GGA-PBEsol gives Ga2AlBN4 (P-6m2) a mean atomic volume of 9.9 Å3/atom.
rev-vdW-DF2+SOC gives VTe2 (P63mc) (at 0.5 GPa) (remark: doubtful) a magnetization M of 0.26 μB/atom.
r²SCAN+D3(BJ) predicts that trigonal HfSnPtTe6 (P3m1) (at 4.5 GPa) has a cell parameter a of 3.975 Å, a unit-cell edge length c of 17.52 Å, a D_calc of 8.713 g/cm^3, an average nearest-neighbor distance of 2.804 Å, a shortest center-to-vertex distance in the Pt coordination polyhedron of 2.660 Å and a d_max from Pt to its first coordination shell of 2.668 Å.
r2SCAN meta-GGA predicts that hexagonal SnC (P6_3mc) (-1.6% uniaxial strain along [11-20]) has a cell parameter a of 3.567 Å, a unit-cell edge length c of 11.69 Å, a D_calc of 6.812 g/cm^3, an average nearest-neighbor distance of 2.174 Å, a shortest center-to-vertex distance in the Sn coordination polyhedron of 2.173 Å and a d_max from Sn to its first coordination shell of 2.190 Å.